DFT results

crystal, system, method, remark, mean initial-state 1s binding energy of the 18 In atoms bound to 5 O minus that of all In atoms [eV], mean initial-state 1s binding energy of the 28 In atoms bound to 6 O minus that of all In atoms [eV]
"indium zinc oxide (amorphous, 2 In per 1 Zn)", "48 In atoms, defect-free, melt-quenched sample 6", r2SCAN meta-GGA, not checked against measurements; a learned potential made the glass, 0.03, -0.03